We ran r²SCAN on triclinic In3Ga2Sn3 [P-1, #2] and found that its colour parameter L* is 93, its CIE a* is 0.00, its yellowness (b*) is 0.00 and its metric chroma C*ab is 0.00.

When orthorhombic V3Ru3Pt2 [Pmmm, #47] is calculated with r²SCAN, the colour parameter L* is 85, the CIE a* is 0.00, the yellowness (b*) is -1 and the metric chroma C*ab is 1.

When orthorhombic Ta2Ni2Ga [Cmmm, #65] is calculated with r²SCAN, the colour parameter L* is 78, the CIE a* is 1, the yellowness (b*) is 3 and the metric chroma C*ab is 3.

We ran r²SCAN on HfTiZnAl [P4mm] and found that its colour parameter L* is 78, its CIE a* is -1, its yellowness (b*) is 2 and its metric chroma C*ab is 2.

We ran r²SCAN on tetragonal Sr4CaSi3 [I4/mcm, #140] and found that its colour parameter L* is 74, its CIE a* is -7, its yellowness (b*) is 1 and its metric chroma C*ab is 7.

We ran r²SCAN on orthorhombic YCu6Al5 [Fddd, #70] and found that its colour parameter L* is 81, its CIE a* is 0.00, its yellowness (b*) is 1 and its metric chroma C*ab is 1.

We ran r²SCAN on VRh2Zn [Fm-3m] and found that its colour parameter L* is 79, its CIE a* is 1, its yellowness (b*) is -6 and its metric chroma C*ab is 6.

When LaMg2Ni3 [P6/mmm] is calculated with r²SCAN, the colour parameter L* is 76, the CIE a* is -1, the yellowness (b*) is 0.00 and the metric chroma C*ab is 1.

When orthorhombic Sc2ZrCu3Al3 [Amm2, #38] is calculated with r²SCAN, the colour parameter L* is 79, the CIE a* is 1, the yellowness (b*) is -2 and the metric chroma C*ab is 2.

We ran r²SCAN on tetragonal BaLaZn2 [P4/mmm, #123] and found that its colour parameter L* is 83, its CIE a* is -4, its yellowness (b*) is 0.00 and its metric chroma C*ab is 4.

We ran r²SCAN on monoclinic Hf8C2N3 [C2/m, #12] and found that its colour parameter L* is 73, its CIE a* is 1, its yellowness (b*) is 7 and its metric chroma C*ab is 7.

We ran r²SCAN on cubic Zr6PdGa [Pm-3, #200] and found that its colour parameter L* is 86, its CIE a* is 2, its yellowness (b*) is 8 and its metric chroma C*ab is 8.